1. the Σ3 (110) twist grain boundary in bcc Mo, pulled along its normal at 0 K with the lateral lattice held, 39-site bicrystal 2.7 Å across at its narrowest with boundaries 15 Å apart, 450 eV cutoff: DFT (r2SCAN) (remark: not checked against measurements; usually a few % past an instability) theoretical tensile strength from the maximum of the normal stress–strain curve 41.3 GPa
2. defect-free fcc Cu, tensile strain along the normal of (321), 0 K, laterally clamped with no shear, minimum cell that admits no slip: DFT (PBEsol) (remark: not checked against measurements) theoretical tensile strength from the maximum of the normal stress–strain curve 23.4 GPa